Calculations on Ta₃W₂Mo₃ in Imm2 with N12 yield a density of states within about 0.2 eV of the Fermi level of 0.552 states/eV per atom.
With DFT-PBEsol, we obtain for CoNi5 in P-62m a density of states within about 0.2 eV of the Fermi level of 1.492 states/eV per atom, a spin polarisation near the Fermi level of -79.23 %, a shear modulus (Hill average) of 95.54 GPa, a Young's modulus (Hill average) of 252.1 GPa, an elastic constant C11 of 383.4 GPa and an elastic constant C12 of 171.1 GPa.
With r2SCAN-L, we obtain for Pt7In3 in C2/m a density of states within about 0.2 eV of the Fermi level of 0.525 states/eV per atom.
Calculations on LuPd₃B in Pm3̄m with DFT-PBEsol yield a density of states within about 0.2 eV of the Fermi level of 0.584 states/eV per atom.
Calculations on V₂Ni₇ in C2/m (lattice fixed to that of Ta₂Ni₇) with DFT-PBEsol yield a density of states within about 0.2 eV of the Fermi level of 1.121 states/eV per atom.
Calculations on Ge₃S₂Se₂Te₂ in P3m1 with HSE06+D3(BJ) yield a density of states within about 0.2 eV of the Fermi level of 0.377 states/eV per atom.
With rMS-RPBEl, we obtain for HfMoZr2Si4 in Pmmm (on the lattice of HfMoW2Si4) a density of states within about 0.2 eV of the Fermi level of 0.458 states/eV per atom.
With DFT-HSE06, we obtain for CoNiSn2 in P21/m a density of states within about 0.2 eV of the Fermi level of 0.329 states/eV per atom.
Calculations on Sc₂CoAgAl₄ in Amm2 with DFT-PBEsol yield a density of states within about 0.2 eV of the Fermi level of 0.470 states/eV per atom.
Calculations on Pd₂PtFe₅ in Cmmm with DFT-PBEsol yield a density of states within about 0.2 eV of the Fermi level of 0.903 states/eV per atom, a spin polarisation near the Fermi level of -56.89 % and a largest spin moment on one atom of 2.730 μB.
Calculations on CaCoSb₂ in P4/nmm with DFT (LDA) yield a density of states within about 0.2 eV of the Fermi level of 0.588 states/eV per atom, a spin polarisation near the Fermi level of 5.99 %, a largest spin moment on one atom of 0.536 μB and an orbital moment of the most magnetic element of 0.040 μB.
Calculations on NiCu₆Ge in P6̄m2 with DFT-r2SCAN yield a density of states within about 0.2 eV of the Fermi level of 0.345 states/eV per atom.
Calculations on RhPd₄Zn₅ in P4/mmm (uniaxially strained by +2% along [001]) with DFT-r2SCAN yield a density of states within about 0.2 eV of the Fermi level of 0.300 states/eV per atom, an energy relative to the unstrained cell of 2.332 meV/atom and a uniaxial stress, positive in tension of 2.502 GPa.
Calculations on Ru3Al2B2 in Cmmm with r2SCAN+SOC yield a density of states within about 0.2 eV of the Fermi level of 0.360 states/eV per atom.
Calculations on CoCu₄In in F4̄3m ((001)-plane biaxial strain: +0.8%) with DFT-PBEsol yield a density of states within about 0.2 eV of the Fermi level of 0.799 states/eV per atom, a spin polarisation near the Fermi level of -51.90 %, a largest spin moment on one atom of 1.111 μB, an energy relative to the unstrained cell of 0.578 meV/atom and a mean in-plane stress, positive in tension of 1.327 GPa.
With WC, we obtain for Fe₅Al₃ in Cmmm (+1.5% strain along the [001] axis, no transverse cell relaxation) a density of states within about 0.2 eV of the Fermi level of 0.958 states/eV per atom, a spin polarisation near the Fermi level of -33.31 % and a largest spin moment on one atom of 2.004 μB.
Calculations on Cd₂Zn₃S₃Se₂ in R3̄m with vdW-DF yield a density of states within about 0.2 eV of the Fermi level of 0.170 states/eV per atom.
Calculations on VRuCoIn in P4mm with DFT (LDA) yield a density of states within about 0.2 eV of the Fermi level of 1.016 states/eV per atom, a mean Fermi velocity of 1.293 10⁵ m/s, a spin polarisation near the Fermi level of 26.65 % and a largest spin moment on one atom of 0.748 μB.
With DFT-r2SCAN, we obtain for HgInAs in C2/m a density of states within about 0.2 eV of the Fermi level of 0.351 states/eV per atom.
Calculations on TiCo₂As₂ in P3̄m1 (+1.5% strain along the [11̄00] axis, no transverse cell relaxation) with DFT-PBEsol yield a density of states within about 0.2 eV of the Fermi level of 0.829 states/eV per atom, an energy relative to the unstrained cell of 2.271 meV/atom and a uniaxial stress, positive in tension of 3.574 GPa.
With DFT-PBEsol, we obtain for Mg3IrAu2 in P4/mmm a density of states within about 0.2 eV of the Fermi level of 0.300 states/eV per atom, a shear modulus (Hill average) of 45.89 GPa, a Young's modulus (Hill average) of 120.9 GPa, an elastic constant C11 of 161.6 GPa, an elastic constant C12 of 79.81 GPa and an elastic constant C13 of 97.07 GPa.
Calculations on Pt₄Ge in P1̄ with DFT-r2SCAN yield a density of states within about 0.2 eV of the Fermi level of 0.577 states/eV per atom.
Calculations on V₅CdC₂ in Immm with HSEsol yield a density of states within about 0.2 eV of the Fermi level of 0.380 states/eV per atom.
Calculations on RhAlCu₂ in Pmm2 ((001)-plane biaxial strain: -1%) with DFT-HSE06 yield a density of states within about 0.2 eV of the Fermi level of 0.279 states/eV per atom, an energy relative to the unstrained cell of 2.540 meV/atom and a mean in-plane stress, positive in tension of -3.036 GPa.